## antipolar orthorhombic (Pbca) HfO2 with Gd on 12.5% of the cation sites and compensating vacancies on 3.12% of the O sites, clamped to the polar phase's (001) plane at +2% biaxial strain, in its own lowest orientation, one quasi-random Hf28Gd4O62 cell
DFT (PBEsol) results
remark: not checked against measurements
ΔE vs. polar Pca21 film: -15.9 meV per formula unit

## F/Si(111) at a coverage of one F on every top-layer Si atom, etch step (*Si)2SiF2 + Br2(g) → (*Si)SiBrF2 + *SiBr (Br2 breaking the Si-Si back bond; once the site has reacted with 1 F2), 1.15 nm² cell
r2SCAN+rVV10 results
remark: an adsorbed atom starts beneath the surface; other bonds change too
outward dipole moment of the cell with the products adsorbed, relative to the unreacted surface: 0.09 e Å

## rutile TiO2 with 1 Ti replaced by Zn and 2 interstitial hydrogen in a supercell of 16 formula units, lowest arrangement found, stress-free, space group P-1
r2SCAN+rVV10 results
remark: not checked against measurements; the rutile cell can't hold a distortion that may lower it
O-projected weight of the valence band edge: 0.97
Ti weight at the conduction band minimum (CBM): 0.95
O weight at the conduction band minimum (CBM): 0.05

## H_i near the a-La2O3/a-HfO2 interface, 5.2 Å into the amorphous HfO2 from interface 1, bonded to 1 O at charge +1, bonded to 3 Hf at charge -1
HSE06 hybrid DFT results
remark: one site in one model; shallow levels aren't counted
stable charge state at the VBM of amorphous La2O3: 1 e
stable charge state with the Fermi level at the conduction band minimum of a-La2O3: -1 e